r2SCAN ΔSCF on HSE06 geometries gives an added P atom (bonded to 1 O at 1.66 Å, 1 Si at 2.29 Å and 1 Ge at 2.34 Å; 0.5 Å into the Si0.5Ge0.5 from the Si0.5Ge0.5/SiO2 interface at the channel's upper face) at a Si dangling bond (backed by one Ge, one O and one Si) with P in place of the Si (charge 0; 0.5 Å into the Si0.5Ge0.5 from the Si0.5Ge0.5/SiO2 interface at the channel's upper face) in a stack of HfO2/SiO2 on Si0.5Ge0.5(001) strained to Si (remark: atoms' shifts narrowly missed their lab check; one small model of the interface; the alloy is an ordered stand-in) a core-level P 2p3/2 binding energy (from the valence band maximum of Si0.5Ge0.5, calibrated to one measured line) of 130.16 eV.